BaHCl, (100) film, about 9 Å thick
functional: DFT-PBE
ionization potential: 4.81 eV

GaInLi3, (11-20)-cut slab, about 9 Å thick
functional: DFT-PBE
lattice parameter a: 5.444 Å
cell length b: 7.941 Å
mean NN distance: 2.733 Å
thickness excluding van der Waals radii: 7.543 Å

GeN8Si3Sn2 (#6)
functional: HSE06@PBE
calculated E_g: 3.11 eV

CoNi2Al3 (P21/m), (010) surface, 6.0 Å film
functional: MEAM (force field)
surface formation energy: 1.49 J m⁻²

gallium phosphide, (11-20)-cut slab, about 8 Å thick
functional: HSE06@PBE
electron affinity: 3.54 eV

TlGaTe2 (I4/mcm), (101) surface, 5.3 Å film
functional: DFT-PBEsol
electron affinity: 4.18 eV

AuCu3-type lanthanum tristannide, arsenic dopant on a tin site, 1 in 24
functional: DFT-PBEsol
electronic density of states near the Fermi level (within about 0.4 eV): 0.565 states/eV per atom

W3S5Te (Cm), sheet, 2 layers
functional: DFT (LDA)
remark: doubtful
electron affinity: 3.62 eV

Ba3HfO9Ti2 (#35), neutral copper at an interstitial site, 30-atom cell, from the pure elements
functional: SevenNet-l3i5 (machine-learned potential)
ΔE_f: 4.50 eV

Ga6PAs5 (P3m1)
functional: DFT-PBEsol
remark: doubtful
static dielectric constant κ: 16.0

FePtNi2 (P-6m2)
functional: EAM (force field)
remark: without LO-TO splitting
ω_max(Γ): 305 cm⁻¹

2-manganese tetraphosphide, iron dopant on a manganese site, 25% Fe
functional: revPBE
M_tot per cell: 0.956 μ_B
largest local spin magnetic moment μ_spin: 0.658 μ_B

B4CoFeMo4 (#83)
functional: SCAN
magnetic moment per atom: 0.35 μB/atom

O4Sr2V, (001)-cut slab, about 13 Å thick, with Ca for the outermost Sr
functional: DFT (LDA)
E_vac − E_F: 2.46 eV

WMo3S3Se5 (P3m1), neutral S-on-Se antisite (site 5 of 5), 36-atom cell
functional: HSE06@PBE
calculated widest band gap in the vicinity of the Fermi level: 0.913 eV
calculated gap between the highest occupied and lowest unoccupied levels: 0.913 eV

C3Hf2N2NbTi2 (#44)
functional: DFT-r2SCAN
D_calc: 9.161 g/cm3
mean NN distance: 2.206 Å
lattice parameter a: 3.146 Å
cell length b: 4.482 Å
lattice parameter c: 15.67 Å
average distance between N and its 6 nearest neighbours: 2.233 Å

rock-salt ZnO (Fm-3m), neutral Zn vacancy, 32-atom cell, O-rich
functional: MACE-MPA-0 (machine-learned potential)
ΔE_f: -0.01 eV

hexagonal tungsten disilicide(0001) surface (#180), 11.0 Å film
functional: DFT-PBEsol
surface formation energy: 2.20 J m⁻²

HgMg3S2Se2(11-20) surface (#156), 6.2 Å film
functional: HSE06@PBE
calculated direct band gap: 3.013 eV

TaW6 (#2)
functional: DFT-r2SCAN
lattice parameter a: 2.759 Å
cell length b: 4.498 Å
lattice parameter c: 9.423 Å
D_calc: 18.87 g/cm3
mean NN distance: 2.731 Å
average distance between Ta and its 8 nearest neighbours: 2.772 Å

scandium aluminate(100) surface (#12), 18.5 Å film
functional: DFT (LDA)
remark: doubtful: it includes the strain energy of another functional's geometry
surface formation energy: 0.80 J m⁻²

germanium selenide, copper dopant on a germanium site in a sheet, 1 in 16
functional: MACE-MPA-0 (machine-learned potential)
remark: doubtful: it relaxed to a cell whose proportions differ from the given one's by over 8%
substitution energy: 0.07 eV

H4NF (P63mc), (10-10) surface, 7.5 Å film
functional: PW91
remark: doubtful: it includes the strain energy of another functional's geometry
surface formation energy: 0.19 J m⁻²

Si6TaW2(100) surface (#12), 4.0 Å film
functional: DFT-r2SCAN
surface formation energy: 2.15 J m⁻²

ScSe2Te2V (#187), antimony dopant on a selenium site, 1 in 8
functional: PBE+D3(BJ)
electronic density of states near the Fermi level (within about 0.4 eV): 0.685 states/eV per atom
spin polarization near the Fermi level: 0.62 %
M_tot per cell: 2.443 μ_B
largest local spin magnetic moment μ_spin: 0.937 μ_B

Ca3Mg8Sr (#156)
functional: DFT-PBEsol
D_calc: 1.966 g/cm3
mean NN distance: 3.242 Å
lattice parameter a: 6.282 Å
lattice parameter c: 9.941 Å
average distance between Ca and its 16 nearest neighbours: 3.679 Å
average distance between Sr and its 16 nearest neighbours: 3.698 Å

zirconium ditelluride (#164), neutral lithium at an interstitial site, 27-atom cell
functional: DFT-r2SCAN
electronic density of states near the Fermi level (within about 0.4 eV): 0.297 states/eV per atom

Ba2CaNb4O12Pb (#139)
functional: revTPSS
remark: doubtful: it includes the strain energy of another functional's geometry
formation energy from the elements: -2.52 eV per atom

AgAlCl4 (C2/m), sheet, 1 layer
functional: rev-vdW-DF2
electron affinity: 3.46 eV

CaMg2Sb2(0001) surface (#164), 14.9 Å film
functional: PBE+D3(BJ)
calculated E_g: 1.16 eV

CCr2NNb2 (#99)
functional: DFT (LDA)
C33: 565.3 GPa
C44: 126.2 GPa
Hill-averaged Poisson ratio: 0.263
aggregate compressional wave velocity V_P: 8.289 km/s
S-wave velocity of the polycrystalline material: 4.703 km/s
Θ_D (elastic): 702.4 K

CGa2O (#156)
functional: MACE-MPA-0 (machine-learned potential)
lowest zone-center optical phonon frequency (negative if imaginary): 95.10 cm⁻¹